DFT results

compound & case & functional & remark & defect formation energy at the boundary minus that of the same defect in bulk CoSi [eV] \\
\hline
diffusion of the interstitial O along the coincidence interface of B20 CoSi(001) with Ti-terminated TiN(111) & 6:15 coincidence cell, rotation angle 0°, TiN strained by 1.5% and -2.4% & PBEsol & the same calculation in r2SCAN missed its lab check; an idealized interface; not relaxed in its magnetic state; the interface was relaxed in a higher electronic state & -3.98 \\